[optPBE-vdW] CsCuS(100) surface in #63, 7.9 Å film (remark: doubtful: it includes the strain energy of another functional's geometry): surface energy = 0.40 J/m2
[PET-MAD-S 1.6 (machine-learned potential)] Mg3La4Ge in P4/mmm, (110) surface, 13.9 Å film: surface energy = 0.85 J/m2
[HSE12s] Ir3Rh2(110) surface in #139, 7.6 Å film (remark: doubtful: it includes the strain energy of another functional's geometry): surface energy = 3.30 J/m2
[DFT (PBEsol)] Mo3Ti4(001) surface in #12, 10.4 Å film: surface energy = 2.66 J/m2
[HSEsol] FePt2(101) surface in #139, 13.2 Å film (remark: doubtful: it includes the strain energy of another functional's geometry): surface energy = 2.19 J/m2
[HSE06 hybrid DFT] N5Nb4(110) surface in #87, 19.3 Å film (remark: doubtful: it includes the strain energy of another functional's geometry): surface energy = 2.34 J/m2
[PET-OMat-S (machine-learned potential)] AlB2-type tantalum diboride(11-20) surface in #191, 6.2 Å film: surface energy = 2.52 J/m2
[r²SCAN+SOC] BaBiK(10-10) surface in #194, 10.5 Å film: surface energy = 0.72 J/m2
[optPBE-vdW] AlCuNi2(110) surface in #47, 4.1 Å film: surface energy = 1.66 J/m2
[SCAN+rVV10] Au2CuNiSn2(100) surface in #71, 7.9 Å film (remark: doubtful: it includes the strain energy of another functional's geometry): surface energy = 1.13 J/m2
[DFT-LDA] PtS2 in Fd-3m, (001) surface, 7.5 Å film (remark: doubtful: it includes the strain energy of another functional's geometry): surface energy = 0.99 J/m2
[r2SCAN meta-GGA] Hg3MgSeTe3(11-20) surface in #160, 9.1 Å film: surface energy = 0.18 J/m2
[MACE-MPA-0 (machine-learned potential)] Nb5Ta3(110) surface in #123, 11.6 Å film: surface energy = 2.09 J/m2
[DFT (PBEsol)] Pb3SeSn2Te4(110) surface in #139, 12.6 Å film: surface energy = 0.21 J/m2
[MACE-MPA-0 (machine-learned potential)] Cr4N(010) surface in #43, 9.2 Å film: surface energy = 2.74 J/m2
[HSE06 hybrid DFT] Al2CuPtRu2(110) surface in #123, 4.3 Å film (remark: doubtful: it includes the strain energy of another functional's geometry): surface energy = 1.83 J/m2
[rev-vdW-DF2] Ba2LaO3 in Immm, (010) surface, 10.6 Å film (remark: doubtful: it includes the strain energy of another functional's geometry): surface energy = 0.51 J/m2
[PET-OMat-S (machine-learned potential)] Ni3Cu in P4/mmm, (110) surface, 3.5 Å film: surface energy = 2.19 J/m2
[DFT-LDA] CoGaMnNb(110) surface in #216, 4.2 Å film (remark: doubtful: it includes the strain energy of another functional's geometry): surface energy = 2.57 J/m2
[r2SCAN meta-GGA] NbRhZr2(110) surface in #123, 11.6 Å film: surface energy = 1.92 J/m2
[DFT-LDA] AlMg3Zn(110) surface in #12, 8.3 Å film (remark: doubtful: it includes the strain energy of another functional's geometry): surface energy = 0.82 J/m2
[HSE12s] ScRhPtIn in I-4m2, (100) surface, 10.7 Å film (remark: doubtful: it includes the strain energy of another functional's geometry): surface energy = 1.61 J/m2
[optB88-vdW] Cu4GaTe5(11-20) surface in #160, 8.3 Å film (remark: doubtful: it includes the strain energy of another functional's geometry): surface energy = 0.44 J/m2
[MACE-MPA-0 (machine-learned potential)] CdMgS2(100) surface in #115, 14.2 Å film: surface energy = 0.44 J/m2
[HSE06 hybrid DFT] Ba2Mg2Ga in C2/c, (010) surface, 11.1 Å film (remark: doubtful: it includes the strain energy of another functional's geometry): surface energy = 0.58 J/m2
[HSE12s] NbFeGe in Pnma, (010) surface, 3.8 Å film (remark: doubtful: it includes the strain energy of another functional's geometry): surface energy = 2.39 J/m2
[HSE12] Cs2NbSeCl5 in I4mm, (100) surface, 7.3 Å film (remark: doubtful: it includes the strain energy of another functional's geometry): surface energy = 0.07 J/m2
[rMS-RPBEl] N2Ra(010) surface in #15, 8.9 Å film (remark: doubtful: it includes the strain energy of another functional's geometry): surface energy = 0.41 J/m2
[DFT (PBEsol)] HfNiSc(001) surface in #62, 15.3 Å film: surface energy = 1.85 J/m2
[HSE06 hybrid DFT] B2 thorium monoselenide(110) surface, 20.4 Å film (remark: doubtful: it includes the strain energy of another functional's geometry): surface energy = 1.15 J/m2
[HSE06 hybrid DFT] Hf2ZrCo3 in P4/mmm, (110) surface, 6.6 Å film (remark: doubtful: it includes the strain energy of another functional's geometry): surface energy = 2.30 J/m2
[PET-OMat-S (machine-learned potential)] CaIn2Pd4(101) surface in #140, 11.6 Å film: surface energy = 0.97 J/m2